Simulation summary

| compound | case | method | remark | result |
|---|---|---|---|---|
| amorphous In-Ga-Zn oxide (In:Ga:Zn = 1:3:6) | 84 O atoms, defect-free, quenched sample 2 | r²SCAN with semicore states | such values missed their lab check; a learned potential made the glass | all-site mean magnitude of C_Q (e²qQ/h) for ¹⁷O 3.25 MHz; mean oxygen-17 quadrupolar coupling magnitude C_Q for the 31 atoms with 3 metal nearest neighbours 4.54 MHz; mean oxygen-17 quadrupolar coupling magnitude C_Q for the 52 atoms with 4 metal nearest neighbours 2.49 MHz |
| (110)-oriented rock-salt MgO/CaO superlattice | 2 and 2 cation planes in turn, stress-free, space group Pmmn, pseudocubic axes a ≤ b | PBEsol on r²SCAN+rVV10 geometries | not checked against measurements | average Born effective charge of Mg along the a axis 2.07 e; average Born effective charge of Mg along the b axis 2.07 e; average dynamical effective charge of magnesium in the c direction 2.05 e; average Born effective charge of Ca along the a axis 2.31 e; average Born effective charge of Ca along the b axis 2.31 e; average dynamical effective charge of calcium in the c direction 2.41 e |